Calculated properties

## amorphous InGaZnO4 (a-InGaZnO4), O atom (neighbours Ga at 1.87 Å (which has 4 O), In at 2.07 Å (5 O), In at 2.13 Å (4 O); 3.26 Å from the defect) at an O vacancy (charge 0; the missing O was bonded to 2 In and 1 Ga; nearest metals In at 1.9 Å, In at 1.9 Å, Ga at 3.0 Å, In at 3.1 Å and Ga at 3.5 Å), 1 eV broadening, energies calibrated against the measured ZnO peak
r²SCAN with half a core hole results
remark: not checked against measurements; a learned potential made the glass
O K-edge absorption intensity at the top of peak 1 of 3 (as a cross section): 0.91 Mb
σ_abs at O K-edge peak 2 of 3: 0.85 Mb
σ_peak (O K-edge XAS, peak 3 of 3): 0.64 Mb